Computed values

HSE06 on r2SCAN+rVV10 geometries run on aluminum-doped rocksalt ZnO, dopant site fraction 8.33%, compensating cation-vacancy site fraction 4.17%, 0 GPa, Zn42Al4O48 quasirandom supercell, single configuration (remark: this method missed its lab check) finished: calculated electronic band gap (counting any defect levels) = 3.0 eV
HSE06 on r2SCAN+rVV10 geometries run on Be-doped polar orthorhombic HfO2 (Pca2₁) with Be on 3.12% of cation sites and charge-compensating vacancies on 1.56% of O sites, (001) film, biaxial strain ε = -2%, one Hf31BeO63 quasirandom cell, lowest-lying unconstrained +P to −P path found, 32 f.u. finished: calculated electronic band gap (at the transition state) = 5.1 eV
HSE06 on r2SCAN+rVV10 geometries run on polar Pca2₁ phase of HfO2 with 6.25 cat.% Ba and 6.25 cat.% Mo, 0 GPa, Hf28Ba2Mo2O64 quasirandom supercell, single configuration (remark: not checked against measurements) finished: calculated electronic band gap (counting any defect levels) = 3.0 eV
HSE06 on r2SCAN+rVV10 geometries run on SnSe2-supported ZrSSe layer (Se-Zr-S bottom to top) in AbC AbC registry, site order bottom to top, uppercase = anion, coherently strained layers (remark: not checked against measurements) finished: calculated electronic band gap = 1.3 eV
DD-PBE0 on r2SCAN+rVV10 geometries run on rutile TiO2 with 2 Y for Ti and 1 Mo for Ti in 16 formula units, lowest arrangement found, stress-free, space group P1 (remark: not checked against measurements; the rutile cell is partly reconstructed; the rutile cell can't hold a distortion that may lower it) finished: calculated electronic band gap = 3.0 eV
LDA run on single-layer CuYP2S6 with the CuInP2S6 structure, P up, relaxed from a polar starting geometry (remark: not checked against measurements; another form is lower than the polar one) finished: calculated electronic band gap = 1.8 eV
LDA run on a bilayer of GaSe-type GaInSe2 (Se-Ga-In-Se from the bottom) on SnSe2 in AbC BaaB stacking, sites lettered from the bottom, anions in capitals, strained to a common lattice (remark: not checked against measurements) finished: calculated electronic band gap = 0.3 eV
HSE06 run on P42/nmc tetragonal Hf0.5Zr0.5O2:(Sc,H), Sc on 6.25% of cation sites, H on 3.12% of anion sites, 0 GPa, Hf15Zr15Sc2O62H2 quasirandom supercell, single configuration (remark: not checked against measurements) finished: calculated electronic band gap (counting any defect levels) = 5.4 eV
optB86b-vdW run on boron phosphide stacked AbA Ca on WSSe whose S, W and Se planes run from the bottom up, site order bottom to top, uppercase = anion, coherently strained layers (remark: not checked against measurements) finished: calculated electronic band gap = 0.7 eV
r²SCAN run on Ga-doped antipolar orthorhombic Pbca Hf0.25Zr0.75O2 with 12.5% Ga on the cation sites and 3.12% charge-compensating O vacancies on the O sites, 0 GPa, Zr21Hf7Ga4O62 quasirandom supercell, single configuration (remark: not checked against measurements) finished: calculated electronic band gap (counting any defect levels) = 4.2 eV
LDA run on bilayer of GaSe-type GaInS2 (S-In-Ga-S from the bottom) on SnSe2 in AbC AccA stacking, site order bottom to top, uppercase = anion, coherently strained layers (remark: not checked against measurements) finished: calculated electronic band gap = 0.6 eV
HSE06 on r2SCAN+rVV10 geometries run on wurtzite ZnO doped with Ce (2.08% of cation sites), charge-compensated by cation vacancies (2.08% of cation sites), σ = 0, Zn46CeO48 SQS (one configuration), homogeneous P reversal, wurtzite → h-BN-like → inverted wurtzite finished: calculated electronic band gap (at the transition state) = 2.7 eV